Simulation summary

Task: estimate the rev-vdW-DF2 result for the band of the antisymmetric Si-O stretch of OH bonded to Si (mixed with the bend of OH bonded to Si; one mode per cell) at the reacting site before the step O-H* + SiMe3Cl → O-SiMe3* + HCl on amorphous SiO2 with 4.1 OH per nm² (1.5 nm² cell) (remark: one small patch, and a learned potential made the glass).
Answer: average length of the stretching bonds 1.624 Å